DFT results

Calculations on the reaction O-SnCl3* + H2O → O-SnCl2(OH)* + HCl (co-reactant's ligand exchange; following O-H* + SnCl4 → O-SnCl3* + HCl; the grafted Sn is bonded to one O and two OH of the surface) on hydroxylated β-Ga2O3(010), with 5.8 terminal OH and 5.8 bridging OH per nm² (1.37 nm² cell) with r2SCAN+rVV10 (remark: the saddle covers only part of the step) yield a ZPE correction to the activation barrier, relative to the adsorbed state of -0.04 eV and a ZPE correction to the transition state energy, referenced to the separated reactants of 0.10 eV.

With r2SCAN+rVV10, we obtain for the etch step H2O2(g) → H2O (near the surface, with no covalent bond to it) + O (on the site's neighbour Ge and a further Ge), with the surface's Ge-Ge parted (the first reaction of H2O2 near the Si-Ge back bond of (*Ge)(*GeH)(*Si)SiH) on Si0.5Ge0.5(100)-2×1 with one H saturating the dangling bond of each dimer atom (near the site: one Ge that starts bonded to Si at 2.40, Ge at 2.43, Ge at 2.45 and Ge at 2.45 Å, 1.22 nm² cell) (remark: one random arrangement of the alloy) a zero-point energy correction to the barrier relative to the adsorbed reactant of -0.09 eV, a zero-point energy correction to the TS energy with respect to the isolated reactants of -0.06 eV and a zero-point vibrational energy (ZPVE) correction to the pre-reaction adsorption energy of 0.03 eV.

With r2SCAN+rVV10, we obtain for the etch step (*N)2SiF2 + CH3F(g) → (*N)SiF3 + *N(CH3) (CH3F breaking the Si-N back bond; once the site has reacted with 1 HF; the site also has a dative bond to *NH2) on F/NH-terminated β-Si3N4(0001) (6.0 F/nm², 6.0 NH/nm²) (1.50 nm² surface cell) a zero-point energy correction to the barrier relative to the adsorbed reactant of -0.03 eV, a zero-point energy correction to the TS energy with respect to the isolated reactants of 0.00 eV, a zero-point vibrational energy (ZPVE) correction to the pre-reaction adsorption energy of 0.03 eV and a zero-point vibrational energy (ZPVE) contribution to the reaction energy from isolated reactants to product of 0.10 eV.

With r2SCAN+rVV10, we obtain for the reaction O-Ti(NMe2)3* → O-Ti(NMe2)(NMeCH2)* + HNMe2 (hydrogen transfer between ligands; following O-H* + Ti(NMe2)4 → O-Ti(NMe2)3* + HNMe2; the grafted Ti is bonded to one O of the surface) on hydroxylated (001) surface of anatase TiO2, bearing 4.7 terminal OH groups per square nanometre (1.28 nm² surface cell) (remark: the starting surface has a lower form) a ZPE contribution to the activation energy of -0.11 eV and a difference in zero-point energy between the separated products and the reactant state (products minus reactant) of -0.06 eV.

Calculations on the etch step (*Ge)SiHCl2 → *GeH + SiCl2(g) (SiCl2 leaving) on Ge(111) surface with each topmost Ge atom bonded to one H atom (1.25 nm² surface cell) with r2SCAN+rVV10 yield a zero-point vibrational energy correction to the barrier of -0.07 eV and a zero point correction to the reaction energy (separated products) of -0.08 eV.

With r2SCAN+rVV10, we obtain for the reaction Si-H* + Zr(MeCp)2Me(OMe) → Si-Zr(MeCp)2(OMe)* + CH4 (ligand exchange on a hydrogen-ended surface) on hydrogen-passivated Si(100)-2×1 surface with one H bonded to each dimer Si atom (1.18 nm² supercell) (remark: crowded by its periodic images) a ZPE correction to the activation energy relative to the adsorbed state of -0.03 eV and a ZPE correction to the TS energy (relative to separated reactants) of -0.03 eV.

With r2SCAN+rVV10, we obtain for the reaction O-Cu(hfac)* + N2H4 → O-Cu(NHNH2)* + Hhfac (co-reactant's ligand exchange; following O-H* + Cu(hfac)2 → O-Cu(hfac)* + Hhfac; the grafted Cu is bonded to one O of the surface) on α-cristobalite SiO2(101) with 4.9 single silanols per nm² (1.63 nm² cell) a ZPE correction to the activation barrier, relative to the adsorbed state of -0.21 eV, a ZPE correction to the transition state energy, referenced to the separated reactants of -0.08 eV, a zero-point vibrational energy (ZPVE) correction to the adsorption energy of the reactant before it reacts of 0.12 eV and a change in zero-point energy from the separated reactants to the separated products of 0.03 eV.

Calculations on the reaction O-ZnMe* + H2O → O-Zn(OH)* + CH4 (co-reactant's ligand exchange; following O-H* + ZnMe2 → O-ZnMe* + CH4; the grafted Zn is bonded to one O and one OH of the surface) on hydroxylated bixbyite In2O3(111), with 3.4 bridging OH per nm² (1.78 nm² cell) with r2SCAN+rVV10 yield a ZPE correction to the activation barrier, relative to the adsorbed state of -0.14 eV, a ZPE correction to the transition state energy, referenced to the separated reactants of -0.02 eV, a zero-point vibrational energy (ZPVE) correction to the adsorption energy of the reactant before it reacts of 0.12 eV and a change in zero-point energy from the separated reactants to the separated products of 0.07 eV.

With r2SCAN+rVV10, we obtain for the reaction O-H* + Al(iPr)3 → O-Al(iPr)2* + C3H8 (first ligand exchange) on hydroxylated α-Al2O3(0001), with 15.3 bridging OH per nm² (1.37 nm² supercell) (remark: the saddle covers only part of the step) a ZPE correction to the activation energy relative to the adsorbed state of -0.12 eV and a ZPE correction to the TS energy (relative to separated reactants) of -0.12 eV.